1. Be$_{2}$Zn$_{4}$Se$_{4}$STe (P1): PET-MAD-S 1.6 (machine-learned potential) bulk modulus 63 GPa
2. Ti$_{10}$CdIn (C2/m), -3% uniaxial strain along [100], other dimensions held: GGA-PBEsol lowest optical phonon frequency at Γ (imaginary shown as negative) 69.03 cm^-1
3. InAlN$_{2}$ (I$\bar{4}$2d), -0.5% uniaxial strain along [001]: GGA-PBEsol energy relative to the unstrained structure 0.139 meV atom⁻¹, tension-positive uniaxial stress -0.584 GPa
4. W3Se4Te2 (P-3m1), on the lattice of Zr3Se4Te2: r2SCAN+rVV10 density of states N(E) averaged over approximately E$_{F}$ ± 0.2 eV 0.531 states/eV per atom
5. TlInS (Cmcm), -0.8% biaxial strain in the (001) plane: PET-OMAD-S (machine-learned potential) energy relative to the unstrained structure 0.859 meV atom⁻¹, average in-plane stress (σ$_{xx}$ + σ$_{yy}$)/2 (tensile > 0) -0.665 GPa
6. Ca$_{2}$MgIn$_{3}$Zn$_{4}$ (C222): GGA-PBEsol shear sound speed (polycrystalline) 2.169 km/s, Debye temperature (elastic) 258.3 K
7. Ta3Mo2 (R-3m): GGA-PBEsol out-of-plane (c-axis) ρλ product 10.60 10⁻¹⁶ Ω m², Hill-averaged Poisson ratio 0.335, longitudinal sound velocity v$_{l}$ (polycrystalline) 4.910 km/s, shear sound speed (polycrystalline) 2.449 km/s, Debye temperature (elastic) 320.7 K
8. Cu4Si (Cmmm): r2SCAN+SOC density of states N(E) averaged over approximately E$_{F}$ ± 0.2 eV 0.335 states/eV per atom
9. Ti$_{4}$AlC$_{2}$S (P$\bar{6}$m2): HSE12s cell volume per atom 13 Å³ per atom
10. Li2H6S3O (Cm): RPA@r2SCAN (remark: doubtful: the cell and its end members may not have kept one structure) E$_{mix}$ (ref. LiH$_{3}$O$_{2}$ and LiH$_{3}$S$_{2}$, both C2/m) 59.46 meV atom⁻¹
11. Y$_{4}$ScInN$_{6}$ (Pm): PET-MAD-S 1.6 (machine-learned potential) ΔH$_{f}$ -1.7 eV atom⁻¹
12. Hg$_{4}$SSe$_{2}$Te (Pmm2): PET-OMAD-S (machine-learned potential) Hill shear modulus 12.78 GPa, E$_{VRH}$ 35.22 GPa, Hill-averaged Poisson ratio 0.377, longitudinal sound velocity v$_{l}$ (polycrystalline) 2.856 km/s, shear sound speed (polycrystalline) 1.268 km/s, Debye temperature (elastic) 138.3 K
13. Gd$_{3}$RbNa$_{2}$S$_{6}$ (C2/m): HSE lowest optical phonon frequency at Γ (imaginary shown as negative) 73.90 cm^-1
14. Y$_{6}$PdPtAg$_{4}$ (I4/mmm): HISS cell volume per atom 23 Å³ per atom
15. HfTiSi (P4/nmm): HSE (remark: doubtful: it includes the strain energy of another functional's geometry) energy relative to the P$\bar{6}$2m phase 43.29 meV atom⁻¹
16. NbCuSn (P63/mmc): PET-OMAD-S (machine-learned potential) lowest optical phonon frequency at Γ (imaginary shown as negative) 51.21 cm^-1
17. Ta$_{2}$HfSiC$_{4}$ (P3m1): MACE-MPA-0 (machine-learned potential) C44 25.88 GPa, Hill-averaged Poisson ratio 0.388, longitudinal sound velocity v$_{l}$ (polycrystalline) 4.828 km/s, shear sound speed (polycrystalline) 2.068 km/s, Debye temperature (elastic) 290.9 K
18. Fe$_{6}$BSiGe (P$\bar{6}$): r2SCAN+rVV10 density of states N(E) averaged over approximately E$_{F}$ ± 0.4 eV 0.417 states/eV per atom, spin polarization near E$_{F}$ -59.28 %, largest on-site spin moment 2.506 μB, E$_{mix}$ (ref. Fe$_{6}$BGe$_{2}$ and Fe$_{6}$BSi$_{2}$, both P$\bar{6}$2m) -2.156 meV atom⁻¹
19. Ga$_{4}$TeS$_{3}$ (P3m1), -1.5% biaxial strain in the (0001) plane: r2SCAN+rVV10 energy relative to the unstrained structure 4.805 meV atom⁻¹, average in-plane stress (σ$_{xx}$ + σ$_{yy}$)/2 (tensile > 0) -2.199 GPa
20. AlIn3S8 (Cm): r2SCAN+D3(BJ) density 3.995 g cm⁻³, average nearest-neighbor distance ⟨d$_{NN}$⟩ 2.324 Å, unit-cell edge length a 21.26 Å, b-axis length 3.671 Å, c-axis lattice parameter 6.798 Å, β (conventional cell) 100.3 deg
21. K$_{2}$Li$_{2}$ThO$_{4}$ (C2/m), -1.5% biaxial strain in the (001) plane: GGA-PBEsol lowest optical phonon frequency at Γ (imaginary shown as negative) 87.63 cm^-1, ε$_{∞}$ (isotropic average) 3.254, directionally averaged long-wavelength refractive index 1.804
22. Ca$_{2}$CdIBr$_{5}$ (Cm), +2.4% uniaxial strain along [010]: HSE06+D3(BJ) (remark: without LO-TO splitting) maximum zone-center phonon frequency (no LO-TO splitting) 237 cm^-1
23. La2Zn2AsSbO2 (P4mm), +2.4% biaxial strain in the (001) plane, other dimensions held: GAM energy relative to the unstrained structure 8.889 meV atom⁻¹, average in-plane stress (σ$_{xx}$ + σ$_{yy}$)/2 (tensile > 0) 3.158 GPa
24. N$_{2}$H$_{8}$AtCl (F$\bar{4}$3m), at 6 GPa: HSE calculated direct band gap 5.450 eV